Computed values

Task: estimate the scalar-relativistic r2SCAN result for a neutral Lu atom interacting with a neutral Pb atom in vacuum (Φ = V/V_C, with V_C the bare-nucleus Coulomb repulsion, lowest electronic state found) (remark: not checked against measurements).
Answer: screening function at an interatomic distance of 1 Å 0.00393 and screening function at an interatomic distance of 1.1 Å 0.00277